Computed values

| compound | symmetry | method | calculated bandgap [eV] |
|---|---|---|---|
| ZnSb2 | P21/c | HSE | 0.89 |
| Ti2ON | R-3m, #166 | r²SCAN | 0.00 |
| KNbS2 | R3m | r²SCAN | 0.92 |
| NH4In8(PH4)I10 | P1, #1 | DD-RSH-CAM with spin-orbit coupling | 2.16 |
| KInHf2N4 | R-3m | HSE | 3.32 |
| WFeGe | F-43m, #216 | HSE | 0.83 |
| ZnSb2O4 | P42/mbc | HSE | 3.63 |
| La2SiP2O2 | Ibam, #72 | HSE | 1.51 |